compound & symmetry & system & theory & result \\
\hline
Cu3Be & No. 123 & - & r2SCAN & energy of formation -0.05 eV per atom \\
K2NiF4-type Ba2SnO4 & - & wavelength: 248, thickness: 2000, diameter: 50, bias: 3, gap: HSE06, bands: semilocal & HSE06, with r2SCAN's spin-orbit correction & computed band gap in the photodiode 4.45 eV \\